Simulation summary

1. ordered Ta0.5Nb0.5MoAl6 (#47), neutral v_Al (site 2 of 6), 32-atom supercell: LAK electronic density of states near the Fermi level (within about 0.4 eV) 0.239 states/eV per atom
2. Au4Ga2Sn4BiSb (#111): r2SCAN (remark: doubtful) electronic density of states near the Fermi level (within about 0.4 eV) 0.460 states/eV per atom
3. ZrPtSi2 (#26), neutral v_Pt, 32-atom supercell: PBE electronic density of states near the Fermi level (within about 0.4 eV) 0.467 states/eV per atom
4. NiSi2 (#225), As_Si, site fraction 1/16: PBE electronic density of states near the Fermi level (within about 0.4 eV) 0.291 states/eV per atom
5. NaTl-type LiAl: PBE (remark: doubtful) electronic density of states near the Fermi level (within about 0.4 eV) 0.167 states/eV per atom
6. Hf4N3 (#139), P_N (site 1 of 2), 16.7% P-doped: PBEsol electronic density of states near the Fermi level (within about 0.4 eV) 0.456 states/eV per atom
7. TaNb3S4Se4 (P3m1): LDA (remark: doubtful) electronic density of states near the Fermi level (within about 0.4 eV) 0.687 states/eV per atom
8. ordered Sn0.25Ge0.75 (#9): PBEsol electronic density of states near the Fermi level (within about 0.4 eV) 0.235 states/eV per atom, ΔH_mix from the Ia-3 end members Sn and Ge 11.18 meV atom⁻¹
9. Ta3B2 (P4/mbm), neutral C interstitial, 30-atom cell: PBE electronic density of states near the Fermi level (within about 0.4 eV) 0.263 states/eV per atom
10. PtAu (R-3m): PBEsol electronic density of states near the Fermi level (within about 0.4 eV) 0.632 states/eV per atom
11. rock-salt ZrC (#225): RPBE electronic density of states near the Fermi level (within about 0.4 eV) 0.154 states/eV per atom
12. ordered Ta0.5Nb0.5Al3 (#12), Sn_Al (site 3 of 7), 8.33% Sn-doped: PBE electronic density of states near the Fermi level (within about 0.4 eV) 0.247 states/eV per atom
13. B2 LiMg (Pm-3m): PBE electronic density of states near the Fermi level (within about 0.4 eV) 0.419 states/eV per atom
14. C40 NbSi2: LDA electronic density of states near the Fermi level (within about 0.4 eV) 0.323 states/eV per atom
15. ZrW2 (Fd-3m), neutral W-on-Zr antisite, 24-atom cell: SCAN electronic density of states near the Fermi level (within about 0.4 eV) 0.472 states/eV per atom
16. cubic SiP2: PBEsol electronic density of states near the Fermi level (within about 0.4 eV) 0.135 states/eV per atom